First-principles data

Calculations on the recoil ejection of Cu from the surface of (100) surface of copper, initially bare, with 1.0 chlorine atoms added per square nanometer (θ = 0° kick along the outward normal to Cu, 5.337 eV, anchored by 8 Cu-Cu and 1 Cu-Cl bonds, 1.67 Å below the highest atom, 1.01 nm² cell, 0 K, single trajectory) with r2SCAN molecular dynamics yield a restoring force F acting on the recoiling Cu atom at 143.52 fs of 0.67 eV/Å and a restoring force F acting on the recoiling Cu atom at 188.17 fs of 0.28 eV/Å.